First-principles data

TiGeSe4 (No. 88) by PET-MAD-S 1.6 (machine-learned potential) -> bulk modulus 85 GPa
CrSbSe (No. 198), (001) face, slab thickness = 6.3 Å by r2SCAN -> magnetic moment 1.00 μB per atom
ZrSnS4 (Cm), sheet, 4 layers by r2SCAN+D3(BJ) -> ionization energy 6.83 eV
TiRh6Al5 (No. 65), (010) face, slab thickness = 19.0 Å by PBEsol -> work function 4.98 eV
YMnPdSi2, slab model of the (100) surface, ca. 8 Å thick, outermost manganese exchanged for iron by HSE06 -> density of states within about 0.2 eV of the Fermi level 0.290 states/eV per atom, spin polarisation near the Fermi level 38.97 %, largest spin moment on one atom 3.793 μB
Ti2PdZn (No. 216) by r2SCAN -> density of states within about 0.4 eV of the Fermi level 0.762 states/eV per atom, spin polarisation near the Fermi level 53.70 %, largest spin moment on one atom 1.260 μB
Hf5Ga2N3 (No. 166), neutral native Hf interstitial, periodic cell with 40 atoms by r2SCAN+rVV10 -> density of states within about 0.4 eV of the Fermi level 0.355 states/eV per atom
CuZnOS (No. 156), (11-20) face, slab thickness = 5.0 Å by MACE-MPA-0 (machine-learned potential) -> surface energy 0.45 J/m²
Mg3Rh2NiIn3 (No. 189), (10-10) face, slab thickness = 13.1 Å by r2SCAN+rVV10 -> surface energy 1.53 J/m²
MgRuAs (No. 62), neutral O interstitial, vs. pure elements, 24 atoms/cell by r2SCAN -> formation energy -1.75 eV
Nb2Mo3S7Se3, ultrathin sheet by GFN1-xTB (tight binding) -> calculated widest gap near the Fermi level 0.733 eV, calculated gap between filled and empty levels 0.070 eV
FeCo5 (No. 189), (10-10) face, slab thickness = 7.4 Å by PBEsol -> density of states within about 0.2 eV of the Fermi level 0.984 states/eV per atom, spin polarisation near the Fermi level -66.19 %, largest spin moment on one atom 2.491 μB
RhPtCu2 (No. 123), neutral Rh vacancy defect, periodic cell with 32 atoms by HSE12s -> density of states within about 0.4 eV of the Fermi level 0.722 states/eV per atom
In4AlP2Sb3 (No. 8) by EV93 -> calculated band gap 0.34 eV
La2Pd3ZnSn4 (No. 21), Ge replacing Sn (site 1 of 3), 1 in every 12 substituted by rev-vdW-DF2 (remark: doubtful: it includes the strain energy of another functional's geometry) -> substitution energy -0.11 eV
AsP3, Pb replacing As in a sheet, 1 in every 12 substituted by PBEsol -> net spin moment of the cell 1 μB, largest spin moment on one atom 0.123 μB
MgInBi (No. 62), (010) face, slab thickness = 10.0 Å by HSE06 -> work function 3.78 eV
TaFe (No. 221), (110) face, slab thickness = 10.7 Å by r2SCAN -> magnetic moment 0.39 μB per atom
ScPd5Te (No. 123), neutral C interstitial, vs. pure elements, 28 atoms/cell by optB88-vdW (remark: doubtful: it includes the strain energy of another functional's geometry) -> formation energy 3.25 eV
Cd6S2Se3Te (No. 6), neutral native Cd interstitial, periodic cell with 24 atoms by SCAN -> calculated widest gap near the Fermi level 0.353 eV, calculated gap between filled and empty levels 0.000 eV
HfTiTa2Ge2 (No. 107), (100) face, slab thickness = 5.7 Å by r2SCAN+SOC -> calculated band gap 0.00 eV
Mg2Rh (I4/mmm), (110) surface, 6.7 Å film by rVV10 -> work function 4.17 eV
Ba2SrZn2Ga2 (No. 166) by PBEsol -> lowest optical phonon at the zone centre (negative if imaginary) 34.70 cm⁻¹
barium chromate(V) (No. 166), La replacing Ba (10-fold site), 1 in every 6 substituted by PBEsol -> substitution energy -0.63 eV
AcFBrI, ultrathin sheet by r2SCAN (remark: doubtful) -> ionization energy 7.00 eV
Sc2IrCoGa4 (No. 38), (010) face, slab thickness = 4.1 Å by PET-OMat-S (machine-learned potential) -> surface energy 1.42 J/m²
L12 FePt3 (Pm-3m), Sc substituting for Fe, 1 in 8 by PBEsol (remark: not the ground state) -> substitution energy -3.41 eV
Hf5Fe4Ga (No. 123), (110) face, slab thickness = 8.8 Å by r2SCAN (remark: doubtful) -> work function 4.42 eV
TaMo3Se8 (No. 6), Bi replacing Mo (site 3 of 3), 1 in every 6 substituted by BEEF-vdW -> density of states within about 0.4 eV of the Fermi level 0.402 states/eV per atom
K2AgCoH6 (P-3m1) by PET-OMat-S (machine-learned potential) -> elastic constant C44 8.69 GPa, Poisson's ratio (Hill average) 0.260, longitudinal speed of sound in a polycrystal 4.112 km/s, transverse speed of sound in a polycrystal 2.342 km/s, elastic Debye temperature 317.9 K
Hf3ZrC4 (No. 221), neutral Zr-on-Hf antisite defect, periodic cell with 64 atoms by LAK (remark: doubtful: the k-mesh, or the interpolation on it, may be too coarse) -> density of states within about 0.4 eV of the Fermi level 0.097 states/eV per atom
Hf2Zr2CN (No. 65), (100) face, slab thickness = 15.1 Å by PBEsol -> calculated band gap 0.00 eV